Calculated properties

SiHCl2 adsorbed on Si-terminated MnP-type RhSi(011) (axes b < a < c) precovered with 12.6 Si per nm², 1.58 nm² cell by RPBE//rev-vdW-DF2 (remark: the same calculation in rev-vdW-DF2 missed its lab check on clean surfaces; the search may have missed a lower arrangement of the layer) → formation energy relative to HCl(g), SiH$_{4}$(g) and H$_{2}$(g) -1.63 eV
amorphous Ga-Zn oxide (Ga:Zn = 2:1), Zn atom (with a share of the trapped electrons; neighbours O at 1.99, 2.02 and 2.26 Å; nearest metal Ga at 2.41 Å; 2.09 Å from the defect) at an O vacancy (charge 0; the missing O was bonded to 2 Ga and 2 Zn; nearest metals Zn at 2.1 Å, Ga at 2.2 Å, Ga at 2.2 Å, Zn at 2.3 Å and Ga at 3.5 Å) by HSE06 on r²SCAN geometries (remark: such values missed their lab check; a learned potential made the glass) → ⁶⁷Zn quadrupole coupling constant (C_Q) 23.3 MHz, EFG asymmetry parameter η 0.31
Ti diffusion along the Σ7 (0001) twist grain boundary in hcp Ru by r²SCAN (remark: this method missed its lab check) → energy of Ti in the substitutional position above its ground-state configuration there 0.00 eV, energy of the Ti–vacancy complex on Ru sites above the most stable Ti configuration there 1.40 eV
SiO$_{2}$ on the {0001} faces of 4H-SiC, C atom (bonded to 3 C at 1.55 to 1.56 Å; 0.5 Å from the defect's centre; 1.5 Å into the 4H-SiC from the interface at the C face (000-1) of 4H-SiC) at a Si vacancy (charge -1; spin moment 1 μB; 1.4 Å into the 4H-SiC from the interface at the C face (000-1) of 4H-SiC) in a stack by HSE (remark: one small model of the interface; atoms move off their sites) → carbon partial atomic charge (IAO scheme, ground state) -0.03 e
tetragonal SrTiO$_{3}$ (I4/mcm, #140), substitutional Mn impurity at the Ti site, charge -1, spin 2, about C1 symmetry, nucleus: Ti with 6 O at 1.80 to 2.05 Å, 3.89 Å from the atom with the most spin by HSE (remark: hardly checked against measurements for such a metal; some of the distortion may be the host's own) → principal titanium-47 hyperfine parameter closest to zero -0.64 MHz, ⁴⁷Ti principal hyperfine coupling constant (intermediate in magnitude) -0.68 MHz, principal value of A(⁴⁷Ti) with the largest magnitude -1.28 MHz, a$_{iso}$^core(⁴⁷Ti) 0.37 MHz
hydroxylated α-Al2O3(0001), with 15.3 bridging OH per nm², band of the antisymmetric Si-C stretch of CH3 bonded to Si (mixed with the rock of CH3 bonded to Si; one mode per cell) at the reacting site after the step O-H* + SiMe2(NMe2)2 → O-SiMe2(NMe2)* + HNMe2, 1.4 nm² cell by GGA-PBEsol (remark: not checked against measurements; the product may have lower forms) → I$_{IR}$ per cell (E ⊥ surface) 0.7 km/mol
the reaction CH3N(CH2)CH3* → CH3N(CH2)CH2* + H* on Al/Cu-terminated η2-CuAl(001) (axes b < c < a) by harmonic transition-state theory on RPBE//rev-vdW-DF2 → log10 k$_{f}$(200 °C) in s⁻¹ -2.0, log10 k$_{f}$(300 °C) in s⁻¹ 0.6, log10 k$_{f}$(400 °C) in s⁻¹ 2.4, lg(k$_{rev}$/s⁻¹) at 300 °C, site-normalised, unit coverages 0.5
excess nitrogen atom in a-Ti$_{37}$Al$_{27}$C$_{36}$, not ZPE-corrected, mean across cells by PBEsol on rescaled r²SCAN geometries (remark: not checked against measurements; the glass itself settled at a site, which makes this unsure; a cell of the glass isn't fully settled; the settled glass's own saddles weren't calculated, which makes the barrier unsure; a most stable site has a host atom moved to another place, and a lower one may have been missed; for H in metallic glasses such barriers are mostly above the measured ones; a learned potential made the glass) → diffusion activation energy E$_{D}$ 1.86 eV